First-principles data

Calculations on TaC (space group P63/mmc) with r2SCAN yield a modulus of rigidity (G) of 213 GPa and a Young modulus of 526 GPa. Measurements on TaC (B1, Fm-3m) find a shear modulus of 220 GPa (300 K). Measurements on TaC (Fm-3m) find a Young's modulus of 560 GPa.

With PBE, we obtain for MgIr (space group Pm-3m) a modulus of rigidity (G) of 58 GPa and a Young modulus of 153 GPa.

Calculations on NiAs-type VP (space group P63/mmc) (no spin) with r2SCAN yield a modulus of rigidity (G) of 116 GPa and a Young modulus of 287 GPa.

With r2SCAN+rVV10, we obtain for trigonal Co1 Ge2 O6 Rb1 (space group P-31m) a modulus of rigidity (G) of 43 GPa and a Young modulus of 110 GPa.

Calculations on monoclinic Co1 Ge1 H1 O4 (space group Pm) (spin-unpolarized) with r2SCAN yield a modulus of rigidity (G) of 145 GPa and a Young modulus of 352 GPa.

With r2SCAN, we obtain for tetragonal B1 Na1 O4 Si1 (space group I-4) (spin-unpolarized) a modulus of rigidity (G) of 61 GPa and a Young modulus of 154 GPa.

Calculations on orthorhombic Co1 Ni1 Ta1 (space group Imma) (spin-unpolarized) with r2SCAN yield a modulus of rigidity (G) of 129 GPa and a Young modulus of 331 GPa.

With r2SCAN, we obtain for pyrite FeS2 (space group Pa-3) (spin-unpolarized) a modulus of rigidity (G) of 145 GPa and a Young modulus of 332 GPa. In experiments on FeS2 (pyrite, Pa-3), the shear modulus is 132.5 GPa (isotropic polycrystalline average) and the Young's modulus is 286.8 GPa (298 K, average value).

Calculations on hexagonal Cu1 Ge1 Lu1 (space group P6_3mc) with r2SCAN yield a modulus of rigidity (G) of 69 GPa and a Young modulus of 169 GPa.

With r2SCAN+rVV10, we obtain for orthorhombic Ba2 Bi1 In1 S5 (space group Cmc2_1) a modulus of rigidity (G) of 23 GPa and a Young modulus of 60 GPa.

With r2SCAN, we obtain for rhombohedral Cu5 Hf2 In1 (space group R-3m) a modulus of rigidity (G) of 43 GPa and a Young modulus of 116 GPa.

Calculations on Lu2CoIrO6 (space group P21/c) with r2SCAN+U yield a modulus of rigidity (G) of 56 GPa and a Young modulus of 151 GPa.

Calculations on hexagonal Mo1 N2 Ta1 (space group P-6m2) with r2SCAN yield a modulus of rigidity (G) of 196 GPa and a Young modulus of 498 GPa.

With r2SCAN, we obtain for tetragonal Co2 Ga1 Ir4 W1 (space group P4/mmm) (spin-unpolarized) a modulus of rigidity (G) of 160 GPa and a Young modulus of 409 GPa.

Calculations on rhombohedral F6 Mg1 Pd1 (space group R-3) with r2SCAN+rVV10 yield a modulus of rigidity (G) of 35 GPa and a Young modulus of 84 GPa.

With r2SCAN+rVV10, we obtain for Hg2GeTe4 (space group I-42m) a modulus of rigidity (G) of 12 GPa and a Young modulus of 32 GPa.